Computed values

HSE06@PBE predicts that the (10-10) Pb3SeTe2 surface [P-3m1, No. 164] (15.8 Å thick layer) has an electron affinity (EA) of 3.86 eV.

DFT-PBEsol predicts that the (0 1 0) ordered In0.5Ga0.5N surface [Cm, No. 8] (6.7 Å thick layer) has an average nearest-neighbor distance of 1.945 Å, a slab thickness between the outermost nuclei of 5.400 Å and a smallest interatomic separation of 1.847 Å.

DFT-PBEsol predicts that a neutral Cd-on-Zn antisite in CdHg2ZnTe4 [I-4, No. 82] (32-atom supercell) has an average outward movement of the atoms coordinating the defect site of 0.143 Å and a maximum host-atom displacement of 0.146 Å.

DFT-PBE predicts that the (001) surface of Nb3N5 [Cmcm] (15.5 Å film) has a calculated minimum vertical band gap of 1.013 eV.

Measurements on ZrO2 (monoclinic, P21/c) find a mean surface energy of 1.9 J/m² (surface enthalpy, derived from experimental data). MACE-MPA-0+D3(BJ) (machine-learned potential) predicts that the (0 0 1) monoclinic zirconium(IV) oxide surface [P21/c, No. 14] (7.8 Å thick layer) has an E_surf of 1.41 J/m2.

DFT (LDA) gives a Cd substitutional on In in indium(II) sulfide [P63/mmc, No. 194] (1 out of 16) (remark: doubtful: the moment doesn't fit the electron count, so bands are partly filled on this k-mesh) a net magnetic moment of the simulation cell (spin only) of 0.554 μB and a maximum atom-resolved spin moment of 0.051 μB.

DFT (r2SCAN) predicts that a neutral vacant S site (site 3 of 5) in Zr2Sn2S7Se [Cm, No. 8] (pure-element reservoirs, 24-atom supercell) has a defect formation enthalpy ΔHf of 1.52 eV.

DFT-PBEsol gives MgCo3O4 [C2/m, No. 12] (remark: not the ground state) a volume of 9.2 Å3/atom.